Q: What does WC give for Ti3GaC in Pm-3m?
A: The density of electronic states g(E) within roughly 0.4 eV on either side of the Fermi level is 0.658 states/eV per atom.

Task: estimate the r2SCAN meta-GGA result for L12 TiIr<sub>3</sub>.
Answer: density of electronic states g(E) within roughly 0.4 eV on either side of the Fermi level 0.678 states/eV per atom, VRH shear modulus G 182.1 GPa, aggregate Young's modulus Y (VRH) 459.4 GPa, second-order elastic constant C<sub>11</sub> 473.5 GPa, second-order elastic constant C<sub>12</sub> 244.5 GPa and second-order elastic constant C<sub>44</sub> 248.5 GPa

Q: What does MS1 give for tetragonal TaTiNb<sub>4</sub>Si<sub>4</sub> in No. 83?
A: The density of electronic states g(E) within roughly 0.4 eV on either side of the Fermi level is 0.472 states/eV per atom and the mixing enthalpy with respect to P4/mbm TiNb<sub>2</sub>Si<sub>2</sub> and P4/mbm TaNb<sub>2</sub>Si<sub>2</sub> is -1.905 meV per atom.

Task: estimate the MS-PBEl result for tetragonal Mo<sub>2</sub>Ru<sub>3</sub>RhSi<sub>2</sub> in No. 107.
Answer: density of electronic states g(E) within roughly 0.4 eV on either side of the Fermi level 0.459 states/eV per atom

Q: What does SCAN give for tetragonal CuNi<sub>2</sub>Si in No. 140 (cell parameters taken from PtNi<sub>2</sub>Si)?
A: The density of electronic states g(E) within roughly 0.4 eV on either side of the Fermi level is 0.547 states/eV per atom.

Q: What does HSE06 hybrid DFT give for tetragonal NiPdZn<sub>2</sub>As<sub>2</sub> in No. 115?
A: The density of electronic states g(E) within roughly 0.4 eV on either side of the Fermi level is 0.243 states/eV per atom.

Q: What does DFT-LDA give for tetragonal Hf<sub>5</sub>ZrRh<sub>4</sub>Cu<sub>2</sub> in No. 139?
A: The density of electronic states g(E) within roughly 0.4 eV on either side of the Fermi level is 0.797 states/eV per atom.

Task: estimate the optPBE-vdW result for triclinic Ir<sub>2</sub>SnGeSe<sub>8</sub> in No. 2.
Answer: density of electronic states g(E) within roughly 0.4 eV on either side of the Fermi level 0.666 states/eV per atom